Calculated properties

F/Ir(111) with 23.6 F atoms nm⁻² adsorbed on the originally clean surface (0.76 nm² surface cell) was studied in r2SCAN+rVV10 (remark: a rebuilt layer, which a real surface needn't reach), where its number of broken back bonds in the cell equals 17.